Calculated properties

reaction Mo(CH2CHCH2)Cp(CO)2* + O* → Mo(CH2CHCH2)(CO)2* + cyclo[CH(O)CHCHCHCH]* on Mo(321); harmonic transition-state theory on RPBE//rev-vdW-DF2 (remark: the barrier may be far too high, as the path may not begin at the reactant's lowest pose; only an estimate, as no saddle converged); log₁₀(k_−1/s⁻¹), reverse step, per site with θ = 1 for each reacting adsorbate, T = 300 °C: -9.0
reaction RhO(MeCp)* → Rh(MeCp)* + O* on Rh(100); harmonic transition-state theory on rev-vdW-DF2 (remark: this method missed its lab check on barriers; a ligand is bound by another atom than usual; an adsorbate's ring lies on the surface, and has nearly left its metal); log₁₀(k_−1/s⁻¹), reverse step, per site with θ = 1 for each reacting adsorbate, T = 300 °C: 7.8
reaction Ru(Me-amd)2(CO)2* → Ru(Me-amd)(CO)2* + Me-amd* on Ru(10-15) precovered with 17.7 Si per nm², 1.69 nm² cell, Me-amd: N,N'-dimethylacetamidinate; harmonic transition-state theory on optB88-vdW//rev-vdW-DF2 (remark: the same calculation in rev-vdW-DF2 missed its lab check on clean surfaces' barriers; the surface itself rearranges; the layer rearranges into a lower form than its reference; the layer is metastable; DFT didn't follow the whole path); log₁₀(k_−1/s⁻¹), reverse step, per site with θ = 1 for each reacting adsorbate, T = 300 °C: -13.9
the reaction SiFI3* → SiI3* + F* on Ni/Si-terminated NiSi(010) (axes b < a < c); harmonic transition-state theory on optB88-vdW//rev-vdW-DF2 (remark: the same calculation in rev-vdW-DF2 missed its lab check on barriers; an adsorbate has partly split; it probably has a faster way to split; only an estimate, as no saddle converged; a reactant or product has no intact minimum); log₁₀(k_−1/s⁻¹), reverse step, per site with θ = 1 for each reacting adsorbate, T = 300 °C: -0.2